Calculated properties

Task: estimate the PBEsol result for Ta5WMo4 (P4/mmm, tetragonal).
Answer: bulk modulus 250 GPa